First-principles data

Task: estimate the r2SCAN+U result for monoclinic Co7AuAs16O48 in C2/m, no. 12.
Answer: formation energy -1.38 eV per atom

Q: What does DFT (r2SCAN) give for tetragonal Ta6Ni11CuHg2 in P4mm, no. 99?
A: The formation energy is -0.21 eV per atom.